Computed values

Formula, Symmetry, Functional, Result
tetragonal SrBaB₄C₄, I422, DFT-r2SCAN, magnetic moment per atom 0.0 Bohr magnetons per atom
cubic NF₃ (trifluoramine), P2₁3, r2SCAN+rVV10, cell volume per atom 14 Å³/atom